Computed values

Q: What does r²SCAN give for Sc_Zr in Hf3ZrO8 (I-42m) (1 out of 5)?
A: The lattice parameter a is 5.074 Å, the length of lattice vector c is 10.38 Å, the average nearest-neighbor distance at the 4-coordinate dopant site is 2.084 Å and the volume change per atom is -0.038 %.

Q: What does GGA-PBEsol give for CaNb2Ru3 (P4/mmm)?
A: The calculated band gap is 0.00 eV.

Task: estimate the HSE result for Cs2Fe2TeI7 (P1) (far pair) (remark: not the ground state; doubtful: it includes the strain energy of another functional's geometry).
Answer: pair binding energy (negative = bound) 0.052 eV

Q: What does rSCAN give for a neutral Si vacancy (site 3 of 7) in Sn5Si7 (Pmm2) (24-atom cell) (remark: doubtful)?
A: The net spin magnetisation per cell is 0.211 Bohr magnetons and the largest atomic spin magnetic moment is 0.045 Bohr magnetons.